mBEEF gives Y5SnS4 (space group No. 87) a density of states within about 0.4 eV of the Fermi level of 0.387 states/eV per atom. MS-PBEl gives TiRuSi (space group Pnma) a density of states within about 0.4 eV of the Fermi level of 0.439 states/eV per atom. HISS gives zirconium replacing tantalum in ScTaFe4 (space group No. 216) (on 1 of 4 sublattice sites) a density of states within about 0.4 eV of the Fermi level of 0.273 states/eV per atom, a spin polarisation near the Fermi level of 56.41 %, a net spin moment of the cell of 31 μB and a largest spin moment on one atom of 3.003 μB. r²SCAN predicts that Ta substituting for Ti (next to 2 Au, 6 Ga and 4 Ti) in Ti6AuGa5 (space group Immm) (1 in 18) has a density of states within about 0.4 eV of the Fermi level of 0.741 states/eV per atom. r²SCAN predicts that manganese replacing tin in ScSnO2 (space group No. 166) (on 1 of 7 sublattice sites) has a density of states within about 0.4 eV of the Fermi level of 0.095 states/eV per atom, a spin polarisation near the Fermi level of 2.24 %, a net spin moment of the cell of 3.77 μB and a largest spin moment on one atom of 3.816 μB. r²SCAN+SOC predicts that a neutral C interstitial in Nb10Si6C (space group P-31m) (34-atom cell) has a density of states within about 0.4 eV of the Fermi level of 0.461 states/eV per atom. HISS predicts that La2TiIr3Si4 (space group No. 115) has a density of states within about 0.4 eV of the Fermi level of 0.486 states/eV per atom. r²SCAN gives cobalt replacing copper in LuCuAs2 (space group No. 129) (on 1 of 8 sublattice sites) a density of states within about 0.4 eV of the Fermi level of 0.249 states/eV per atom, a spin polarisation near the Fermi level of -12.78 %, a net spin moment of the cell of 2.292 μB and a largest spin moment on one atom of 1.875 μB. BEEF-vdW predicts that copper replacing nickel in SrNi2Al9 (space group No. 191) (on 1 of 12 sublattice sites) has a density of states within about 0.4 eV of the Fermi level of 0.361 states/eV per atom. rev-vdW-DF2 gives TiV2Si6 (space group No. 21) a density of states within about 0.4 eV of the Fermi level of 0.375 states/eV per atom. PBEsol predicts that Tl5Te3 (space group No. 140) has a density of states within about 0.4 eV of the Fermi level of 0.379 states/eV per atom. PBEsol predicts that a neutral interstitial helium atom in La2Pd3Zn4Al (space group No. 115) (cell size N_atoms = 30) has a density of states within about 0.4 eV of the Fermi level of 0.511 states/eV per atom. PBEsol predicts that a neutral Ti vacancy in Zr3Ti3GeSi2 (space group P31m) (27-atom cell) has a density of states within about 0.4 eV of the Fermi level of 0.876 states/eV per atom. r²SCAN predicts that a neutral Ag vacancy (site 3 of 7) in AuAg14Zn (space group Amm2) (32-atom cell) has a density of states within about 0.4 eV of the Fermi level of 0.234 states/eV per atom. r²SCAN predicts that germanium replacing silicon in Mn3Si (space group No. 225) (on 1 of 8 sublattice sites) (remark: doubtful: the cells may be in different spin or electronic states, so their differences needn't come from the stated change) has a density of states within about 0.4 eV of the Fermi level of 0.553 states/eV per atom, a spin polarisation near the Fermi level of 97.88 %, a net spin moment of the cell of 8 μB and a largest spin moment on one atom of 3.212 μB. vdW-DF-cx predicts that arsenic replacing sulfur in a sheet of TaS2 (doped with 12.5% arsenic) (remark: doubtful: the cells may differ in a second way, such as a distortion that only some of them made, so their differences needn't come from the stated change) has a density of states within about 0.4 eV of the Fermi level of 0.656 states/eV per atom.